Computed values

| Compound | Symmetry | Functional | E_f [eV per atom] |
|---|---|---|---|
| Al4PbBaO8 | Ama2 | r²SCAN | -3.01 |
| HfMgCu2O4 | P2/m | r²SCAN+U | -2.39 |
| CdNaBSe3 | P-1 | r²SCANh | -0.64 |
| ZrSc3C2N2 | P4/mmm | r²SCAN | -1.36 |
| thortveitite (scandium disilicate) | - | r²SCAN+rVV10 | -3.49 |
| Bi6HfTe2 | P-3m1 | r²SCAN+rVV10 | -0.27 |
| Ba2HfTa2O12B2 | R-3 | r²SCANh | -3.26 |
| Sc4HfP5 | P63/mmc | r²SCAN | -1.61 |